Calculated properties

compound & symmetry & case & method & remark & formation energy [eV/atom] & measured \\
\hline
Mg$_{3}$Cd$_{4}$Hg$_{2}$Zn$_{3}$S$_{12}$ & No. 157 & - & DFT (LDA) & doubtful: it includes the strain energy of another functional's geometry & -0.84 & - \\
TiW2SSe5 & - & sheet & DFT (r2SCAN) & - & -0.80 & - \\
natrite (Na$_{2}$CO$_{3}$) & - & - & DFT (PBE) & - & -1.76 & formation enthalpy = -1130.7 kJ/mol, or -1.9531 eV/atom (298.15 K) \\
InGa4As5 & Imm2 & - & WC & doubtful: it includes the strain energy of another functional's geometry & -0.27 & - \\
GaAl3N4 & Pm & - & optB88-vdW & doubtful: it includes the strain energy of another functional's geometry & -1.42 & - \\
LiGeNbO$_{5}$ & No. 62 & - & DFT (PBEsol) & doubtful: it includes the strain energy of another functional's geometry & -2.30 & - \\
1T-SnSSe & - & - & r²SCAN+D3(BJ) & doubtful: it includes the strain energy of another functional's geometry & -0.51 & - \\
Y3AlIn2N6 & P3m1 & - & SevenNet-0 (machine-learned potential) & - & -0.90 & - \\
orthorhombic GeS & No. 62 & nanosheet, 1L & DFT (LDA) & doubtful: it includes the strain energy of another functional's geometry & -0.24 & - \\
Cu$_{4}$Bi$_{3}$SbS$_{8}$ & No. 6 & - & PET-OMAD-S (machine-learned potential) & - & -0.32 & - \\
lanthanum zinc tin germanide La$_{2}$Zn$_{6}$SnGe$_{2}$ & No. 38 & - & DFT (r2SCAN) & - & -0.47 & - \\
K2NiF4-type Ba$_{2}$ZrO$_{4}$ & - & - & MACE-MPA-0 (machine-learned potential) & - & -3.19 & - \\
strontium chloride SrCl$_{2}$ & No. 58 & - & BLYP & doubtful: it includes the strain energy of another functional's geometry & -2.61 & SrCl2 (Fm-3m): formation enthalpy = -828 kJ/mol (standard enthalpy, from Born-Haber cycle data) \\
Hf2ZrSSe5 & Cm & - & PET-OMAD-S+D3(BJ) (machine-learned potential) & - & -1.38 & - \\
yttrium iron nickel silicide YFeNiSi$_{2}$ & No. 119 & - & DFT (PBEsol) & - & -0.84 & - \\
PtNiGeSi & No. 11 & - & DFT (PBE) & - & -0.48 & - \\
ordered Ta$_{1.5}$Nb$_{1.5}$W & No. 47 & - & SCAN & doubtful: it includes the strain energy of another functional's geometry & -0.01 & - \\
ordered ScIn$_{0.5}$Ga$_{0.5}$O$_{3}$ & No. 146 & - & DFT (r2SCAN) & - & -2.89 & - \\
TaMo$_{3}$CN$_{3}$ & No. 156 & - & revPBE+SOC & doubtful: it includes the strain energy of another functional's geometry & -0.32 & - \\
protactinium antimonide Pa$_{3}$Sb$_{4}$ & No. 220 & - & DFT (PBEsol) & - & -0.53 & - \\
MoSiC$_{2}$ & No. 186 & - & WC & doubtful: it includes the strain energy of another functional's geometry & 0.28 & - \\
FeB-type HfSi & - & - & MACE-MPA-0 (machine-learned potential) & - & -0.83 & formation enthalpy = -34 kcal/mol (298 K, listed as formation energy) \\
ordered MgS$_{0.25}$Se$_{0.25}$Te$_{0.5}$ & No. 25 & - & DFT (PBEsol) & - & -1.03 & - \\
ordered In$_{0.5}$Ga$_{0.5}$AuS$_{3}$ & No. 1 & - & DFT (PBE) & doubtful: it includes the strain energy of another functional's geometry & -0.23 & - \\